DFT results

| Formula | System | Theory | Remark | Result |
|---|---|---|---|---|
| BH2OC(CF3)(CHC(CF3)(O))(ads) → BHOC(CF3)(CHC(CF3)(O))(ads) + H(ads) on Rh(100) | - | r²SCAN+rVV10//rev-vdW-DF2 | the same calculation in rev-vdW-DF2 missed its lab check; a lower, chelated state may have been missed | activation barrier from the adsorbed reactant 0.00 eV |
| dissociation of adsorbed CH3CH2OH into adsorbed CH3CH2O and H on Cl-precovered Mo(110) (8.9 Cl atoms per nm²) | cell cross-section 1.12 nm^2 | r²SCAN+rVV10//rev-vdW-DF2 | the same calculation in rev-vdW-DF2 missed its lab check on clean surfaces' barriers | activation barrier from the adsorbed reactant 0.65 eV; energy of the transition state relative to the gas-phase reactant 0.33 eV |
| HCHO* → CH2* + O* on Cp-precovered Ir(111) (1.9 Cp/nm²) | cell cross-section 1.61 nm^2 | optB88-vdW//rev-vdW-DF2 | the same calculation in rev-vdW-DF2 missed its lab check on clean surfaces' barriers; the layer has a lower arrangement that the search missed | activation barrier from the adsorbed reactant 1.00 eV |
| the reaction N2H4* → 2 NH2* on Ru(0001) precovered with 1.3 cod per nm² | 1.59 nm² cell, cod: 1,5-cyclooctadiene | RPBE//rev-vdW-DF2 | - | activation barrier from the adsorbed reactant 0.26 eV; reverse activation barrier from the separately adsorbed products 1.93 eV |